1. gaseous Cu(OH), name: hydroxocopper: binary-encounter-Bethe (BEB) theory on G0W0 levels//ωB97X-D3(BJ) (remark: not checked against measurements) ⟨σ_ion v⟩ for Maxwellian electrons at kT_e = 2 eV 2e-16 m³/s, ⟨σ_ion v⟩ for Maxwellian electrons at kT_e = 3 eV 1.5e-15 m³/s, ⟨σ_ion v⟩ for Maxwellian electrons at kT_e = 5 eV 8.6e-15 m³/s, ⟨σ_ion v⟩ for Maxwellian electrons at kT_e = 10 eV 4.1e-14 m³/s
2. gaseous Nb(NtBu)Br, name: bromo(tert-butylimido)niobium: binary-encounter-Bethe (BEB) theory on G0W0 levels//ωB97X-D3(BJ) (remark: not checked against measurements) ⟨σ_ion v⟩ for Maxwellian electrons at kT_e = 2 eV 1.4e-15 m³/s, ⟨σ_ion v⟩ for Maxwellian electrons at kT_e = 3 eV 8.5e-15 m³/s, ⟨σ_ion v⟩ for Maxwellian electrons at kT_e = 5 eV 4.5e-14 m³/s, ⟨σ_ion v⟩ for Maxwellian electrons at kT_e = 10 eV 2e-13 m³/s
3. gaseous Hf(OMe)4(AsH3), name: (arsine)tetramethoxohafnium: binary-encounter-Bethe (BEB) theory on G0W0 levels//ωB97X-D3(BJ) (remark: not checked against measurements) ⟨σ_ion v⟩ for Maxwellian electrons at kT_e = 2 eV 7.6e-16 m³/s, ⟨σ_ion v⟩ for Maxwellian electrons at kT_e = 3 eV 6.2e-15 m³/s, ⟨σ_ion v⟩ for Maxwellian electrons at kT_e = 5 eV 4e-14 m³/s, ⟨σ_ion v⟩ for Maxwellian electrons at kT_e = 10 eV 2.1e-13 m³/s
4. gaseous TaCl4(NH2), name: amidotetrachlorotantalum: binary-encounter-Bethe (BEB) theory on G0W0 levels//ωB97X-D3(BJ) (remark: not checked against measurements) ⟨σ_ion v⟩ for Maxwellian electrons at kT_e = 2 eV 3.7e-16 m³/s, ⟨σ_ion v⟩ for Maxwellian electrons at kT_e = 3 eV 3.7e-15 m³/s, ⟨σ_ion v⟩ for Maxwellian electrons at kT_e = 5 eV 2.7e-14 m³/s, ⟨σ_ion v⟩ for Maxwellian electrons at kT_e = 10 eV 1.5e-13 m³/s
5. gaseous W(CO)3(NH3), name: amminetricarbonyltungsten: binary-encounter-Bethe (BEB) theory on G0W0 levels//ωB97X-D3(BJ) (remark: not checked against measurements) ⟨σ_ion v⟩ for Maxwellian electrons at kT_e = 2 eV 1.9e-15 m³/s, ⟨σ_ion v⟩ for Maxwellian electrons at kT_e = 3 eV 9.2e-15 m³/s, ⟨σ_ion v⟩ for Maxwellian electrons at kT_e = 5 eV 4e-14 m³/s, ⟨σ_ion v⟩ for Maxwellian electrons at kT_e = 10 eV 1.6e-13 m³/s
6. gaseous ZrH2Cl, name: chlorodihydridozirconium: binary-encounter-Bethe (BEB) theory on G0W0 levels//ωB97X-D3(BJ) (remark: not checked against measurements; a structure keeps a stray imaginary mode) ⟨σ_ion v⟩ for Maxwellian electrons at kT_e = 2 eV 4.8e-16 m³/s, ⟨σ_ion v⟩ for Maxwellian electrons at kT_e = 3 eV 3.3e-15 m³/s, ⟨σ_ion v⟩ for Maxwellian electrons at kT_e = 5 eV 1.9e-14 m³/s, ⟨σ_ion v⟩ for Maxwellian electrons at kT_e = 10 eV 8.3e-14 m³/s
7. gaseous RhH, name: rhodium monohydride: binary-encounter-Bethe (BEB) theory on G0W0 levels//ωB97X-D3(BJ) (remark: not checked against measurements) ⟨σ_ion v⟩ for Maxwellian electrons at kT_e = 2 eV 5.9e-16 m³/s, ⟨σ_ion v⟩ for Maxwellian electrons at kT_e = 3 eV 3.6e-15 m³/s, ⟨σ_ion v⟩ for Maxwellian electrons at kT_e = 5 eV 1.8e-14 m³/s, ⟨σ_ion v⟩ for Maxwellian electrons at kT_e = 10 eV 7.1e-14 m³/s
8. gaseous CoS, name: cobalt monosulfide: binary-encounter-Bethe (BEB) theory on G0W0 levels//ωB97X-D3(BJ) (remark: not checked against measurements) ⟨σ_ion v⟩ for Maxwellian electrons at kT_e = 2 eV 5.5e-16 m³/s, ⟨σ_ion v⟩ for Maxwellian electrons at kT_e = 3 eV 3.4e-15 m³/s, ⟨σ_ion v⟩ for Maxwellian electrons at kT_e = 5 eV 1.7e-14 m³/s, ⟨σ_ion v⟩ for Maxwellian electrons at kT_e = 10 eV 7e-14 m³/s
9. gaseous Cu(acac)(PH3), name: (acetylacetonato)(phosphine)copper: binary-encounter-Bethe (BEB) theory on G0W0 levels//ωB97X-D3(BJ) (remark: not checked against measurements) ⟨σ_ion v⟩ for Maxwellian electrons at kT_e = 2 eV 9.1e-16 m³/s, ⟨σ_ion v⟩ for Maxwellian electrons at kT_e = 3 eV 5.9e-15 m³/s, ⟨σ_ion v⟩ for Maxwellian electrons at kT_e = 5 eV 3.4e-14 m³/s, ⟨σ_ion v⟩ for Maxwellian electrons at kT_e = 10 eV 1.7e-13 m³/s
10. gaseous AlMe2(iPr-amd), name: (N,N'-diisopropylacetamidinato)dimethylaluminium: binary-encounter-Bethe (BEB) theory on Hartree-Fock orbitals with an ωB97M-V threshold (remark: not checked against measurements) ⟨σ_ion v⟩ for Maxwellian electrons at kT_e = 2 eV 8.1e-16 m³/s, ⟨σ_ion v⟩ for Maxwellian electrons at kT_e = 3 eV 6e-15 m³/s, ⟨σ_ion v⟩ for Maxwellian electrons at kT_e = 5 eV 3.9e-14 m³/s, ⟨σ_ion v⟩ for Maxwellian electrons at kT_e = 10 eV 2.1e-13 m³/s
11. gaseous SiH2(OEt), name: ethoxodihydridosilicon: binary-encounter-Bethe (BEB) theory on G0W0 levels//ωB97X-D3(BJ) (remark: not checked against measurements) ⟨σ_ion v⟩ for Maxwellian electrons at kT_e = 2 eV 3.5e-16 m³/s, ⟨σ_ion v⟩ for Maxwellian electrons at kT_e = 3 eV 2.5e-15 m³/s, ⟨σ_ion v⟩ for Maxwellian electrons at kT_e = 5 eV 1.6e-14 m³/s, ⟨σ_ion v⟩ for Maxwellian electrons at kT_e = 10 eV 8.1e-14 m³/s
12. gaseous Sb(OEt), name: ethoxoantimony: binary-encounter-Bethe (BEB) theory on G0W0 levels//ωB97X-D3(BJ) (remark: not checked against measurements) ⟨σ_ion v⟩ for Maxwellian electrons at kT_e = 2 eV 7.1e-16 m³/s, ⟨σ_ion v⟩ for Maxwellian electrons at kT_e = 3 eV 4.3e-15 m³/s, ⟨σ_ion v⟩ for Maxwellian electrons at kT_e = 5 eV 2.2e-14 m³/s, ⟨σ_ion v⟩ for Maxwellian electrons at kT_e = 10 eV 9.9e-14 m³/s
13. gaseous SnFCl, name: chlorofluorotin: binary-encounter-Bethe (BEB) theory on G0W0 levels//ωB97X-D3(BJ) (remark: not checked against measurements) ⟨σ_ion v⟩ for Maxwellian electrons at kT_e = 2 eV 1.8e-16 m³/s, ⟨σ_ion v⟩ for Maxwellian electrons at kT_e = 3 eV 1.7e-15 m³/s, ⟨σ_ion v⟩ for Maxwellian electrons at kT_e = 5 eV 1.1e-14 m³/s, ⟨σ_ion v⟩ for Maxwellian electrons at kT_e = 10 eV 6e-14 m³/s
14. gaseous Al(O)H, name: hydridooxoaluminium: binary-encounter-Bethe (BEB) theory on G0W0 levels//ωB97X-D3(BJ) (remark: not checked against measurements) ⟨σ_ion v⟩ for Maxwellian electrons at kT_e = 2 eV 2.1e-16 m³/s, ⟨σ_ion v⟩ for Maxwellian electrons at kT_e = 3 eV 1.6e-15 m³/s, ⟨σ_ion v⟩ for Maxwellian electrons at kT_e = 5 eV 9.6e-15 m³/s, ⟨σ_ion v⟩ for Maxwellian electrons at kT_e = 10 eV 4.5e-14 m³/s
15. gaseous CF3OH, name: trifluoromethanol: binary-encounter-Bethe (BEB) theory on G0W0 levels//ωB97X-D3(BJ) (remark: not checked against measurements) ⟨σ_ion v⟩ for Maxwellian electrons at kT_e = 2 eV 1.4e-17 m³/s, ⟨σ_ion v⟩ for Maxwellian electrons at kT_e = 3 eV 2.5e-16 m³/s, ⟨σ_ion v⟩ for Maxwellian electrons at kT_e = 5 eV 3e-15 m³/s, ⟨σ_ion v⟩ for Maxwellian electrons at kT_e = 10 eV 2.6e-14 m³/s
16. gaseous ReO2, name: rhenium dioxide: binary-encounter-Bethe (BEB) theory on G0W0 levels//ωB97X-D3(BJ) (remark: not checked against measurements) ⟨σ_ion v⟩ for Maxwellian electrons at kT_e = 2 eV 1.7e-16 m³/s, ⟨σ_ion v⟩ for Maxwellian electrons at kT_e = 3 eV 1.5e-15 m³/s, ⟨σ_ion v⟩ for Maxwellian electrons at kT_e = 5 eV 1e-14 m³/s, ⟨σ_ion v⟩ for Maxwellian electrons at kT_e = 10 eV 5.4e-14 m³/s